Computed values

compound; symmetry; system; theory; remark; smallest-magnitude principal value of the ¹⁷⁷Hf hyperfine tensor [MHz]; ¹⁷⁷Hf principal hyperfine coupling constant (middle by magnitude) [MHz]; ¹⁷⁷Hf principal hyperfine coupling constant (largest in magnitude) [MHz]
monoclinic HfO2; P21/c; Ti on Hf's site next to interstitial Li, charge 0, spin 1/2, about C1 symmetry, nucleus: Hf with 7 O at 2.06 to 2.26 Å, 3.39 Å from the atom with the most spin; HSE06; "hardly checked against measurements for such a metal; the isotropic part lacks core polarization"; 5.24; 5.55; 6.06
HfZrO4; Pc; Ta on Hf's site next to interstitial O, polar orthorhombic phase, Hf and Zr in alternate (001) planes, charge -2, spin 1/2, about C1 symmetry, nucleus: Hf with 8 O at 2.10 to 2.59 Å, 3.32 Å from the atom with the most spin; HSE06; "hardly checked against measurements for such a metal; the isotropic part lacks core polarization"; -4.78; -7.44; -7.95
hafnon (hafnium(IV) silicate); -; Co(Hf), charge -2, spin 3/2, about Cs symmetry, nucleus: Hf with 8 O at 2.04 to 2.33 Å, 3.5 Å from the atom with the most spin; HSE06; "hardly checked against measurements for such a metal; the isotropic part lacks core polarization"; -0.58; -0.74; -0.86